* kermesite (Sb₂OS₂) in P1̄, no. 2: DFT-HSE06 computed Eg^dir 1.96 eV
* InGeTe₃ in R3̄, no. 148: DFT-HSE06 computed Eg^dir 1.28 eV